amorphous InGaZnO4 (cooled at 270 K/ps), In atom (bonded to 6 O; 2.79 Å from the defect) at interstitial H (charge +1; as a hydroxyl; nearest metals In at 2.7 Å, Zn at 2.8 Å, In at 2.8 Å, In at 3.1 Å and In at 3.1 Å) by HSE06 on r²SCAN geometries (remark: such values missed their lab check, which had only other elements; a learned potential made the glass; includes a lasting rearrangement of the glass) -> quadrupole coupling C_Q of ¹¹⁵In -150 MHz